Simulation summary

N on O's site next to N on O's site in bixbyite In2O3 (Ia-3) (charge +2, spin 1, about C2 symmetry, nucleus: In with 5 O at 2.13 to 2.17 Å and 1 N at 2.43 Å, 2.43 Å from the atom with the most spin, mean of 2 alike) was studied in PBEsol on HSE06 geometries, where its indium-115 quadrupole coupling constant eQV_zz/h equals 155 MHz and its atomic spin population (Voronoi partitioning) equals 0.037 electrons.